Calculated properties

2H-MoSe2 [P63/mmc], Ni on Mo's site, with the pure elements as reservoirs by rev-vdW-DF2 with HSE06 band edges (remark: not checked against measurements) => formation energy (EF = Eg/2) 3.64 eV, stable charge state q at midgap EF -1 e
ordered Hf0.5Zr0.5O2 [No. 7], substitutional Sb on the Hf site, polar orthorhombic phase, Hf and Zr in alternate (001) planes, charge 0, spin 1/2, about C1 symmetry, nucleus: Hf with 7 O at 2.06 to 2.26 Å, 3.69 Å from the atom with the most spin by DD-PBE0 on HSE06 geometries (remark: this charge is never the stable one; the isotropic part lacks core polarization) => isotropic component of the ¹⁷⁷Hf hyperfine tensor 4.41 MHz, axial part (A∥ − A_iso)/2 of the ¹⁷⁷Hf hyperfine tensor 0.66 MHz
α-cristobalite SiO2(101) with 4.9 single silanols per nm², reaction O-H* + SnMe(NMe2)3 → O-Sn(NMe2)3* + CH4 (first ligand exchange), 1.63 nm² cell by r²SCAN+rVV10 (remark: this method missed its lab check on barriers; a barrierless path may exist) => intrinsic activation energy (adsorbed state to transition state) 1.38 eV, E(TS) − E(separated reactants) 0.03 eV, back-reaction barrier from the surface-bound products 1.87 eV
ligand-exchange pathway from TaH3Cl2 + SiH4 to TaH4Cl + SiH3Cl in the gas phase by PBE0-D3(BJ)//ωB97X-D3(BJ) (remark: not checked against measurements) => enthalpy change from reactants to products at 298 K 123.8 kJ mol⁻¹